Calculated properties

We ran r2SCAN on GaIr2Ta2Sb (space group I-42d) and found that its strongest Raman line is 168 cm-1, its strongest Raman line percent of area is 55, its strongest Raman line efficiency is 5000 ×10⁻⁹ per cm per sr, its total Raman efficiency is 9000 ×10⁻⁹ per cm per sr and its mean electronic permittivity is 16.89.
We ran r2SCAN+rVV10 and r2SCAN on SbBO3 (space group Cc) and found that its strongest Raman line is 354 cm-1, its strongest Raman line percent of area is 32, its strongest Raman line efficiency is 170 ×10⁻⁹ per cm per sr, its total Raman efficiency is 520 ×10⁻⁹ per cm per sr and its mean electronic permittivity is 3.58.
We ran r2SCAN+rVV10 and r2SCAN on Ga2S3 (space group Cm) and found that its strongest Raman line is 252 cm-1, its strongest Raman line percent of area is 22, its strongest Raman line efficiency is 540 ×10⁻⁹ per cm per sr, its total Raman efficiency is 2400 ×10⁻⁹ per cm per sr and its mean electronic permittivity is 4.93. As measured, Ga2S3 (γ, F-43m) has an electronic permittivity of 5.8 (298 K, infrared reflectivity).
When ZrMo2O8 (space group P-3m1) is calculated with r2SCAN+rVV10 and r2SCAN, the strongest Raman line is 766 cm-1, the strongest Raman line percent of area is 51, the strongest Raman line efficiency is 720 ×10⁻⁹ per cm per sr, the total Raman efficiency is 1400 ×10⁻⁹ per cm per sr and the mean electronic permittivity is 3.89.
When AlGa3Cu4Se8 (space group P1) is calculated with r2SCAN, the strongest Raman line is 183 cm-1, the strongest Raman line percent of area is 60, the strongest Raman line efficiency is 11000 ×10⁻⁹ per cm per sr, the total Raman efficiency is 19000 ×10⁻⁹ per cm per sr and the mean electronic permittivity is 8.77.
When SnTiO4 (space group I-4m2) is calculated with r2SCAN, the strongest Raman line is 100 cm-1, the strongest Raman line percent of area is 68, the strongest Raman line efficiency is 2500 ×10⁻⁹ per cm per sr, the total Raman efficiency is 3700 ×10⁻⁹ per cm per sr and the mean electronic permittivity is 4.83.
We ran r2SCAN on Al4BaS7 (space group Pmn21) and found that its strongest Raman line is 264 cm-1, its strongest Raman line percent of area is 49, its strongest Raman line efficiency is 460 ×10⁻⁹ per cm per sr, its total Raman efficiency is 930 ×10⁻⁹ per cm per sr and its mean electronic permittivity is 4.55.
We ran r2SCAN+rVV10 and r2SCAN on SnH5C2PO3 (space group Cc) and found that its strongest Raman line is 3009 cm-1, its strongest Raman line percent of area is 20, its strongest Raman line efficiency is 140 ×10⁻⁹ per cm per sr, its total Raman efficiency is 710 ×10⁻⁹ per cm per sr and its mean electronic permittivity is 2.96.